Computed values

Calculations on the gas-phase ligand exchange CuI + CH₃CH(CH₃)OH → Cu(CH₃CH(CH₃)O) + HI with collision-limit rate theory on ωB97M-V//ωB97X-D3(BJ) (remark: this method missed its lab check on rates; no saddle was found, and the real rate may be far lower; the pair may be trapped as a complex) yield an upper bound on log10(reaction probability per collision) at 100 °C (high-pressure limit) of -23.6, an upper bound on log10(reaction probability per collision) at 200 °C (high-pressure limit) of -18.8, an upper bound on log10(reaction probability per collision) at 300 °C (high-pressure limit) of -15.7 and an upper bound on log10(reaction probability per collision) at 400 °C (high-pressure limit) of -13.5. Calculations on the aqueous cleavage of the Si-Cl bond of Si(SiH3)3-Cl (a cluster model of silicon after a halogen's etch) by HF (3 further explicit waters, etchant at 1 mol/L, associative path) with LC-ωPBE-D3(BJ)/SMD//B3LYP-D4 (remark: this method missed its lab check; a lower path may exist) yield a maximum Gibbs energy rise from the reactants or any minimum to a later transition state at 25 °C of 28.1 kJ mol⁻¹ and a base-10 logarithm of the per-bond Eyring rate in s⁻¹ at 25 °C and an etchant concentration of 1 mol L⁻¹ of 7.9. Calculations on the V_Nb–O complex in niobium diboride (space group P6/mmm, #191) (nearest neighbors of O: 2 B) with PBEsol on rescaled r2SCAN geometries (remark: not checked against measurements; the real crystal is probably full of vacancies, unlike this ideal one) yield an interstitial O–vacancy binding energy without zero-point correction (positive = attractive) of 1.51 eV and a vacancy trap binding energy for the oxygen interstitial (attraction positive, r2SCAN ZPVE included) of 1.52 eV. Calculations on a 3-atom Pt cluster adsorbed on H-passivated Si(100)-2×1, one H bonded to every dimer atom (minimum-energy geometry found, adsorbate–surface reaction allowed) with r2SCAN+rVV10 (remark: an atom lies within the surface; it reacts with the surface, and a lower structure may well be missing) yield a nearest-neighbour distance to surface Si of 2.31 Å. Calculations on the (V_Si + B_C) complex in 4H-silicon carbide (space group P6₃mc, #186) (hk pair with h on the C sublattice and k on the Si sublattice, net magnetic moment 1 μB when the charge is -2 and 0 μB when it is -3) with DD-r2SCAN (remark: the same atoms are lower as another defect; such barriers missed their lab check, and real ones can be far lower) yield an electron capture barrier Eb (classical, CCD, initial charge state q = -2) of 0.07 eV and an electron capture barrier from Marcus theory (initial charge state -2) of 0.08 eV. Calculations on one impact of a neutral 25 eV Ar atom on fluorinated monoclinic HfO2(-111), with 18.3 F per nm² (incident at 55° from the normal, on a line that passes 1.61 Å from F 1.2 Å above the top and 1.79 Å from F 0.3 Å above the top, slab at 0 K, depths below the host's highest atom, negative above it) with r2SCAN molecular dynamics (remark: one trajectory, not a mean) yield a PE gain (t = 36.9 fs) of 4.14 eV, a PE gain (t = 43.4 fs) of 4.88 eV, a PE gain (t = 53.5 fs) of 9.37 eV, a PE gain (t = 83.9 fs) of 12.86 eV, a PE gain (t = 113.8 fs) of 9.98 eV and a PE gain (t = 137.8 fs) of 8.32 eV. Calculations on V_O defect in the interface region of GeO₂ on Ge(001) (interface 1, depth 0.4 Å into a-GeO₂, 2 germanium neighbors) with HISS (remark: one site in one model; the same calculation in HSE06 missed its lab check) yield an effective Hubbard correlation energy U of the defect at charge 0 of 1.60 eV and an effective Hubbard correlation energy U of the defect at charge -1 of -0.70 eV. With LAK ΔSCF on r2SCAN geometries, we obtain for a Zn atom (neighbours O at 1.89, 2.00 and 2.00 Å; H at 1.66 Å; nearest metal Zn at 2.79 Å; 1.66 Å from the defect) at two interstitial H from a split H2 (charge 0; as one H on metal and a hydroxyl; the metals nearest to either H are Zn at 1.7 Å, Zn at 1.7 Å, Zn at 2.3 Å, Ga at 2.4 Å and Ga at 2.6 Å) in amorphous InGaZnO4 of low density (5.53 g/cm³) (remark: not checked against measurements; a learned potential made the glass) a Zn 2p XPS binding energy shift vs. the mean over Zn atoms in the defect-free film of -0.13 eV. With harmonic transition-state theory on r2SCAN+rVV10//rev-vdW-DF2, we obtain for the H₂O* → OH* + H* step on the (0001) facet of Ru precovered with 0.6 p-cymene per nm² (1.59 nm² cell, cymene: p-cymene) (remark: the same calculation in rev-vdW-DF2 missed its lab check on clean surfaces' barriers) a log10 kf(200 °C) in s⁻¹ of 7.1, a log10 kf(300 °C) in s⁻¹ of 8.0, a log10 kf(400 °C) in s⁻¹ of 8.7 and a log10 of the reverse reaction rate per site in s⁻¹ at unit coverages and 300 °C of 3.3. With HSE06 ΔSCF on r2SCAN geometries, we obtain for an O atom (of a hydroxyl; neighbours Ga at 2.00 Å (which has 6 O), In at 2.14 Å (6 O); H at 0.979 Å; 0.98 Å from the defect) at interstitial H (charge +1; as a hydroxyl; nearest metals Ga at 2.5 Å, In at 2.5 Å, Ga at 2.7 Å, In at 2.7 Å and Ga at 3.0 Å) in amorphous In-Ga oxide (In:Ga = 3:1) (remark: a learned potential made the glass; includes a lasting rearrangement of the glass; without the cell's charged background, about 0.2 eV higher per unit of positive charge) an O 1s XPS binding energy shift vs. the mean over O atoms in the defect-free film of 1.35 eV. Calculations on Ge on Y's site next to Si on Y's site in cubic Y2O3 (space group Ia-3) (charge 0, on the Y site with 6 O at 2.25 to 2.33 Å and the Y site with 6 O at 2.28 Å, atom: Ge with 3 O at 1.89 to 2.04 Å, part of the defect) with HSE06 ΔSCF on r2SCAN geometries (remark: such values missed their lab check) yield a Ge 2p core-level shift with respect to Ge_Y in the +1 charge state of -1.81 eV. With RPBE, we obtain for V_O near the interface of m-HfO₂ (001) over amorphous SiO₂ (0.5 Å into the monoclinic HfO2 from interface 2, total charge 0, reaction: the O vacancy + H2 → 2 H on its cations) (remark: one path at one site in one model; not checked against measurements) a backward barrier of 2.23 eV. Calculations on the protonolysis reaction WCl₃I₃(g) + HI(g) → WCl₂I₄(g) + HCl(g) with PBE0-D3(BJ)//ωB97X-D3(BJ) (remark: the same calculation in ωB97M-V missed its lab check on transition metals' reaction enthalpies) yield a ΔH_rxn at 298 K of -0.9 kJ mol⁻¹. With r2SCAN+rVV10, we obtain for the ligand transfer F* + BF2Cl → Cl* + BF3, which hands Cl to a top Si atom (originally bonded to 3 O and 1 F) on α-cristobalite SiO₂(101) with 4.9 F atoms per nm² (surface unit cell of 1.63 nm²) a transition-state Bader charge of the reacting Si atom of 3.31 e, a transition-state Bader charge of the reacting F atom of -0.88 e, a transition-state Bader charge of the reacting B atom of 2.44 e and a transition-state Bader charge of the reacting Cl atom of -0.69 e. Calculations on the reaction cyclo[CCCHCH(O)CH]* → CHCCCHCHO* on Ir(100) with optB88-vdW//rev-vdW-DF2 (remark: the same calculation in rev-vdW-DF2 missed its lab check) yield an ETS − EIS, with the adsorbed reactant as initial state of 1.01 eV. With r²SCAN, we obtain for an O atom (bonded to 3 In; 2.75 Å from the defect) at interstitial H (charge -1; as a hydroxyl; nearest metals Zn at 2.6 Å, In at 2.6 Å, In at 2.7 Å, In at 2.8 Å and In at 2.8 Å) in amorphous In-Zn mixed oxide with a molar In-to-Zn ratio of 5:1 (remark: such values missed their lab check; a learned potential made the glass; it may ionize in a larger cell; metals trap two of the electrons, and in HSE06 such forms are almost never as stable as charge +1; includes a lasting rearrangement of the glass) a nuclear quadrupole coupling constant C_Q of ¹⁷O of 4.15 MHz and an EFG asymmetry parameter η of 0.85. With TASK on r2SCAN geometries, we obtain for InGaZnO₄ (R3m) doped with tungsten to 4.9×10²⁰ atoms/cm³ (4% of the indium sites) (layered host with Ga and Zn in separate planes, neutral periodic dopants, undoped r2SCAN lattice kept, Wyckoff site symmetry 3m, no SOC) (remark: not checked against measurements; dopant states pin the Fermi level, so the carrier count is an estimate) a total magnetic moment per dopant of 2.61 μ_B, a local magnetization on W of 2.10 μ_B and a contribution of W's neighbours to the magnetic moment of -0.12 μ_B. Calculations on gaseous AcOtBu (name: tert-butyl acetate) with binary-encounter-Bethe (BEB) theory on G0W0 levels//ωB97X-D3(BJ) (remark: not checked against measurements) yield a total ionization cross section at an incident electron energy of 100 eV of 19.0 Å², a total ionization cross section at an incident electron energy of 200 eV of 15.4 Å², a total ionization cross section at an incident electron energy of 500 eV of 9.20 Å² and a total ionization cross section at an incident electron energy of 1000 eV of 5.61 Å². Calculations on gaseous Si(OMe)3(Me-amd) (name: (N,N'-dimethylacetamidinato)trimethoxysilane) with ωB97M-V//ωB97X-D3(BJ) (remark: not checked against measurements) yield a vertical ionisation energy (VIE) of 8.08 eV and an AIE of 7.56 eV. With DD-PBE0, we obtain for oxygen vacancy in amorphous indium–gallium–zinc oxide (In:Ga:Zn atomic ratio 5:1:3) (EF = E_CBM, μ = ½E(O₂)) (remark: a learned potential made the glass; not checked against measurements) a standard deviation across samples of the minimum formation energy over all sites, charge +2 of 0.17 eV. Calculations on an ordered monolayer of the carboxylic acid C13H26O2 (R-COOH → RCOO* + ½ H2, R = dodecyl) on clean platinum (111) surface with BEEF-vdW on rev-vdW-DF2 geometries (remark: not checked against measurements; a small difference, which magnifies errors) yield a differential reaction energy per molecule from 3.75 to 4.28 molecules/nm² (negative = favorable) of -0.7 eV and a differential reaction energy per molecule from 4.28 to 5.00 molecules/nm² (negative = favorable) of 0.5 eV. Calculations on P on N's site next to interstitial H in wurtzite GaN (space group P63mc) (net spin 1 μB at charge 0 and 0 μB at charge -1, in a metastable form at charge 0) with DD-r2SCAN (remark: one charge is never the lowest (negative U); such values missed their lab check) yield a relaxation energy in charge state 0, from the equilibrium geometry of charge state -1 of 0.65 eV, a Huang–Rhys S of the final charge state 0 after a vertical transition at the geometry of charge state -1 of 16, a ħΩ (charge 0, 0/-1 configuration coordinate) of 36 meV, a relaxation energy in charge state -1, from the equilibrium geometry of charge state 0 of 1.01 eV, a Huang–Rhys S of the final charge state -1 after a vertical transition at the geometry of charge state 0 of 20 and a ħΩ (charge -1, 0/-1 configuration coordinate) of 47 meV. With HSE06-D3//r2SCAN+rVV10, we obtain for CF3 adsorbed on amorphous Al2O3 with 7.2 OH per nm² (coverage 0.90 per nm², intact) (remark: not checked against measurements; one small patch, and a learned potential made the glass; the surface is metastable, as it has a lower form) an E_ads (negative for stable adsorption) of -0.29 eV. Calculations on Ge on La's site in hexagonal La2O3 (space group P-3m1) (net spin 1 μB at charge 0 and 0 μB at charge -1, in a metastable form at charge -1) with HSE (remark: one charge is never the lowest (negative U); one vibration describes it poorly; the host also self-traps holes; such barriers missed their lab check, and real ones can be far lower) yield a ΔEb for hole capture, q = -1 (classical, from potential energy curves along the configuration coordinate) of 0.43 eV and a Marcus barrier for valence-band hole capture by the -1 charge state of 0.17 eV. Calculations on an ordered monolayer of the thiol C11H22S (R-SH → RS* + ½ H2, R = undec-10-enyl) on bare Cu(100) (4.51 molecules per nm², 2 per cell) with optB88-vdW on rev-vdW-DF2 geometries (remark: this kind of calculation missed its lab check; without the metal adatoms that real thiolates bind; such changes were mostly too negative; noisy by about 0.05 eV) yield a work function difference (coated minus uncoated) of -1.52 eV. Calculations on antipolar orthorhombic (Pbca) ZrO2 with S on 1.56% of the anion sites (stress-free, Zr32O63S cell) with GGA-PBEsol (remark: not checked against measurements) yield an E − E_Pca2_1 of -13.4 meV per formula unit. With r2SCAN + harmonic transition-state theory, we obtain for Cᵢ migration in Ta₄N₃ (space group I4/mmm, #139) (kick-out of N by C, fastest direction, within the (001) plane) (remark: not checked against measurements; a lower path may have been missed) a log₁₀[D(100 °C)/(m² s⁻¹)] of -62.6, a log₁₀[D(400 °C)/(m² s⁻¹)] of -37.0, a log₁₀[D(800 °C)/(m² s⁻¹)] of -25.1, an effective activation energy of diffusivity, −kB d(ln D)/d(1/T), at 400 °C of 4.25 eV and a log10 D0 (D0 in m²/s, T = 400 °C) of -5.2. With r2SCAN-D4/SMD//B3LYP-D4, we obtain for H₃PO₄ attack on a Si(OH)₃-OSi(OSiH₃)₃ cluster representing SiO₂ with Si–O bond rupture in aqueous medium (extra explicit waters: 3, etchant: 1 M, mechanism: associative) (remark: this method missed its lab check) a maximum Gibbs energy rise from the reactants or any minimum to a later transition state at 25 °C of 66.4 kJ mol⁻¹ and a base-10 logarithm of the per-bond Eyring rate in s⁻¹ at 25 °C and an etchant concentration of 1 mol L⁻¹ of 1.2. Calculations on the point defect Cᵢ in luzonite-type Ga₃AlAs₄ (ordered alloy) with DD-RSH-CAM (remark: a lower state may be missing; this method missed its lab check) yield a (+/0) level relative to the valence band maximum of 0.42 eV, a (+/0) level's depth below the conduction band minimum of 1.47 eV, a (0/-) level relative to the valence band maximum of 1.09 eV and a (0/-) level's depth below the conduction band minimum of 0.80 eV. Calculations on an O atom (bonded to 3 Ga at 1.83 to 1.99 Å) in amorphous Ga-Zn mixed oxide with a molar Ga-to-Zn ratio of 2:1 (pristine, quenched model 4) with r2SCAN with semicore states (remark: such values missed their lab check; a learned potential made the glass) yield a nuclear quadrupole coupling constant C_Q of ¹⁷O of 5.59 MHz. Calculations on the point defect W_Al in Al₈SbAs₇ (space group F4̄3m, #216) (ordered alloy, 16e site, 3 As + 1 Sb neighbours at a mean 2.49 Å) with r2SCAN with HSE06 band edges yield a ZPL energy for hole capture by the 0 charge state of 1.30 eV, a relaxation energy E_rel (hole capture, initial charge 0) of 0.19 eV, an average phonon energy for hole capture in charge state 0 of 28 meV, a lower limit of the Huang-Rhys parameter for hole capture at q = 0 of 6.7, a classical barrier height Eb for nonradiative h⁺ capture at q = 0 of 1.65 eV and an emission bandwidth at 300 K for hole capture by a center of charge 0 of 0.24 eV. With HSE06+D3(BJ), we obtain for W_Hf near the a-HfO₂/monolayer WS₂ interface (interface 1, depth 2.2 Å into a-HfO₂, 7 oxygen neighbors) (remark: one site in one model; one charge is only metastable; the defect moves or rebonds away from this site; this method missed its lab check) an ε(-1/-2) − E_VBM (monolayer WS₂) of 2.86 eV, an EC − ε(-1/-2) for monolayer WS₂ of -0.79 eV, an ε(-1/-2) − E_VBM, a-HfO₂ of 4.13 eV and an energy from the -1/-2 transition level up to the amorphous HfO₂ CBM of 1.42 eV.